Calculated properties

When Hf₀.₅Zr₀.₅O₂:(Y,H) in the polar Pca2₁ phase, 6.25% cation-site Y and 3.12% anion-site H (stress-free, one quasi-random Hf15Zr15Y2O62H2 cell) is calculated with r2SCAN+rVV10, the mean Bader charge of Y is 2.23 e, the mean Bader charge of Hf is 2.72 e, the mean Bader charge of Zr is 2.68 e, the mean Bader charge of O is -1.36 e and the mean Bader charge of H is -0.66 e.
When gaseous MgPhCl (name: chloro(phenyl)magnesium) is calculated with binary-encounter-Bethe (BEB) theory on G0W0 levels//ωB97X-D3(BJ) (remark: this method missed its lab check), the peak total electron-impact ionization cross section is 20.6 Å².
We ran DFT-r2SCAN on a free-standing 0.41 nm thick (11-20) film of Cu2Al3 in P-3m1 (2 atomic layers, 300 K, current along [1-100]) (remark: not checked against measurements) and found that its ballistic conductance per width (Fermi level shifted by -0.2 eV) is 4.11 G₀/nm, its ballistic conductance per width (Fermi level shifted by -0.1 eV) is 4.05 G₀/nm, its ballistic conductance per width (Fermi level shifted by +0.1 eV) is 4.01 G₀/nm and its ballistic conductance per width (Fermi level shifted by +0.2 eV) is 3.94 G₀/nm.
We ran optB88-vdW on rev-vdW-DF2 geometries on an ordered monolayer of the carboxylic acid C7H6O2 (R-COOH → RCOO* + ½ H2, R = phenyl) on bare CoSi2(111), ending in a Si-Co-Si trilayer (4.1 molecules per nm², 2 per cell) (remark: not checked against measurements; noisy by about 0.05 eV) and found that its work function of the uncoated surface is 5.32 eV.
When P21/c ZrO₂ with S substituting for 1.56% of the anions (stress-free, Zr32O63S cell) is calculated with r2SCAN+rVV10, the effective coordination number of Zr is 6.7, the mean bond length of Zr is 2.148 Å, the effective coordination number of O is 3.4, the mean bond length of O is 2.146 Å, the effective coordination number of S is 3.4 and the mean bond length of S is 2.486 Å.
When Ti substituting for Ni at the coincidence interface of NiAl(110) with N-terminated wurtzite AlN(000-1) (one solute atom per 0.93 nm², matched at 8:11 surface cells, rotated by 12.4°, AlN strained by 3.7% and -2.7%) is calculated with DFT-r2SCAN (remark: not checked against measurements; an idealized interface, with no sites tried inside the AlN), the segregation energy from a substitutional site in bulk NiAl (negative if bound) (most stable site) is -2.09 eV.
When gaseous V(NEtMe)2 (name: bis(ethylmethylamido)vanadium) is calculated with G0W0@ωB97X-D3(BJ)//ωB97X-D3(BJ) (remark: not checked against measurements), the binding energy of occupied level 1 (counted from the highest, with levels of like energy grouped) is 6.9 eV, the binding energy of occupied level 2 (counted from the highest, with levels of like energy grouped) is 7.0 eV, the binding energy of occupied level 3 (counted from the highest, with levels of like energy grouped) is 7.0 eV, the binding energy of occupied level 4 (counted from the highest, with levels of like energy grouped) is 7.1 eV, the binding energy of occupied level 5 (counted from the highest, with levels of like energy grouped) is 7.4 eV and the binding energy of occupied level 6 (counted from the highest, with levels of like energy grouped) is 7.8 eV.
We ran HSE06 on r2SCAN geometries on an added Ni atom in hydrogenated amorphous silicon carbide with 42% H (SiC:H) (Fermi level at mid-gap) (remark: not checked against measurements; the glass is a bond-switching model) and found that its most stable charge state is 0.00 e.